Simulation summary

Q: What does rVV10 give for TaWMo2S8 [No. 156] (remark: without LO-TO splitting)?
A: The ω_max(Γ) is 435 1/cm.

Task: estimate the PBEsol result for TiMoGe2Si2 [No. 5] (remark: without LO-TO splitting).
Answer: ω_max(Γ) 402 1/cm

Task: estimate the PBEsol result for Fe2Pd4CuPt [No. 65] (at 4 GPa) (remark: without LO-TO splitting).
Answer: ω_max(Γ) 260 1/cm

Q: What does PET-MAD-S 1.6 (machine-learned potential) give for BaCa2PSb [No. 99] (remark: without LO-TO splitting)?
A: The ω_max(Γ) is 316 1/cm.

Task: estimate the PBEsol result for Y2Se2Te [Immm] (remark: without LO-TO splitting).
Answer: ω_max(Γ) 198 1/cm

Q: What does CHGNet 0.3.0+D3(BJ) (machine-learned potential) give for Mg2HgZn2O5 [R3m] (at 3 GPa) (remark: without LO-TO splitting)?
A: The ω_max(Γ) is 567 1/cm.

Q: What does r2SCAN+D3(BJ) give for GaBr2I [No. 12] (at 1 GPa) (remark: without LO-TO splitting)?
A: The ω_max(Γ) is 316 1/cm.

Q: What does PBEsol give for CuCd2GaSe4 [No. 82] (remark: without LO-TO splitting)?
A: The ω_max(Γ) is 241 1/cm.